Simulation summary

## H₇Na₅O₁₈Se₄ [P1̄, No. 2], +2.4% biaxial strain in (010), no Poisson relaxation
PBEsol results
energy relative to the unstrained structure: 2.041 meV atom⁻¹
average in-plane stress (tensile positive): 1.481 GPa